Calculated properties

With DFT (LDA), we obtain for In<sub>2</sub>AlGa<sub>2</sub>P<sub>3</sub>S<sub>3</sub> (Pmm2, orthorhombic) (remark: doubtful: it includes the strain energy of another functional's geometry) a formation energy referenced to the Pmm2 phases of In<sub>2</sub>Ga<sub>3</sub>P<sub>3</sub>S<sub>3</sub> and In<sub>2</sub>Al<sub>3</sub>P<sub>3</sub>S<sub>3</sub> of 11.01 meV atom⁻¹.